cadmium selenate (CdSeO4) [Pmn2_1, No. 31], conduction electrons | r2SCAN with spin–orbit coupling | Seebeck coefficient α for a doping density of 1e+18/cm³ at 900 K -504 μV/K | Seebeck coefficient α for a doping density of 1e+19/cm³ at 900 K -308 μV/K | Seebeck coefficient α for a doping density of 1e+20/cm³ at 900 K -133 μV/K
potassium tetrahydridozincate (K2ZnH4) [Pnma, No. 62], conduction electrons | r2SCAN with spin–orbit coupling | Seebeck coefficient α for a doping density of 1e+18/cm³ at 900 K -715 μV/K | Seebeck coefficient α for a doping density of 1e+19/cm³ at 900 K -516 μV/K | Seebeck coefficient α for a doping density of 1e+20/cm³ at 900 K -319 μV/K | Seebeck coefficient α for a doping density of 1e+21/cm³ at 900 K -130 μV/K
LiCs2PO4 [Cmc2_1, No. 36] | DFT (r2SCAN) | calculated E_gap 5.4 eV
strontium dialuminate (SrAl4O7) [C2/c, No. 15] | DFT (r2SCAN) | bandgap at 300 K computed with the r²SCAN functional 3.54 eV [observed: SrAl4O7 (C2/c): optical gap = 5.11 eV (powder, doped with 15% Dy3+, combustion synthesis, UV absorption)]
Mn2SnSe4 [Pnma] | r2SCAN+rVV10 and PBEsol+U | εs 16
CuLaBaS3 [Pnma, No. 62] | r2SCAN with spin–orbit coupling (remark: The undoped crystal's own electrons and holes change the coefficient by 10 μV/K or more up to 10¹⁸ per cm³ at 900 K, and the second set's often at heavier doping and lower temperature too. Those values hang on the gap, and on giving electrons and holes the same relaxation time. r2SCAN usually makes a gap too narrow. HSE06 gives these bands a gap of 1.92 eV) | intrinsic electron or hole concentration at 900 K 8.9e+16 per cm³
KH3FPO4 [P2_1/c, No. 14], conduction electrons | HSE06 with spin–orbit coupling | Seebeck coefficient α for a doping density of 1e+18/cm³ at 600 K -501 μV/K | Seebeck coefficient α for a doping density of 1e+19/cm³ at 600 K -305 μV/K | Seebeck coefficient α for a doping density of 1e+20/cm³ at 600 K -129 μV/K
Ca3SeS2 [P-3m1, No. 164] | DFT (r2SCAN) | rms vibrational amplitude of calcium along a single axis at T = 0 K 0.051 Å | rms vibrational amplitude of selenium along a single axis at T = 0 K 0.042 Å | rms vibrational amplitude of sulfur along a single axis at T = 0 K 0.052 Å
paramontroseite vanadium dioxide | r2SCAN+U (remark: has imaginary modes) | wavenumber of the most imaginary phonon mode -177 1/cm
EuPSe3 [P2_1/c, No. 14] | r2SCAN+rVV10 | Eu phonon band center 77 1/cm | P phonon band center 377 1/cm | Se phonon band center 134 1/cm
ZnBa2S3 [Pnma, No. 62] | r2SCAN+rVV10 (remark: without LO-TO splitting) | highest-frequency Γ mode without LO–TO splitting 321 1/cm
MnRb2Te2 [Ibam, No. 72], evaluated at temperature T = 300 K | r2SCAN+rVV10 | κL 0.85 W m⁻¹ K⁻¹ | lattice contribution to thermal conductivity in the isotopically pure limit 0.86 W m⁻¹ K⁻¹ | phonon thermal conductivity for a grain size of 100 nm 0.68 W m⁻¹ K⁻¹ | lattice component of thermal diffusivity 0.81 mm²/s | isochoric heat capacity Cv 1.05 MJ/(m³ K) | heat-capacity-weighted anharmonic phonon linewidth as a percentage of frequency 2.8
Hg3Te2Br2 [I2_13, No. 199], p-type conduction | r2SCAN with spin–orbit coupling | Seebeck coefficient α for a doping density of 1e+18/cm³ at 300 K 724 μV/K | Seebeck coefficient α for a doping density of 1e+19/cm³ at 300 K 526 μV/K | Seebeck coefficient α for a doping density of 1e+20/cm³ at 300 K 329 μV/K | Seebeck coefficient α for a doping density of 1e+21/cm³ at 300 K 142 μV/K
CrGaMn2O6 [P1, No. 1] | r2SCAN+U and HSE06 | piezoelectric stress coefficient e33 maximized over crystal orientation 1.24 C/m² | effective d33 along the optimum direction 7.7 pC/N | maximum shear piezoelectric charge constant 13.8 pC/N | magnitude of the hydrostatic piezoelectric coefficient dh 3.4 pC/N | longitudinal piezoelectric g constant maximised over direction 57.2 mV m/N | square of the maximum thickness-mode electromechanical coupling factor 4.4 %
Mg2Si5N8 [Cc, No. 9] | DFT (r2SCAN) | maximum phonon frequency 1124 1/cm | maximum ωLO(Γ) 1124 1/cm | phonon band center 564 1/cm | Debye temperature from the mean lattice vibrational frequency 1082 K | largest gap in the phonon spectrum 8 1/cm | E_ZPE 104.9 meV/atom
AlCa3Sb3 [Pnma, No. 62], evaluated at temperature T = 600 K | r2SCAN+rVV10 | median mean free path (MFP) of heat-conducting phonons 14 nm | median group velocity of heat-carrying phonons 2.2 km s⁻¹ | median phonon scattering time for heat-carrying modes 6.4 ps